Ti4CrFeC4H2 in P4mm by PBEsol => average volume per atom 9 Å^3/atom
SiSe2 in Ibam by HSE06 => calculated energy band gap 2.9 eV; vs experiment: SiSe2 (phase not stated): band gap 2.4 eV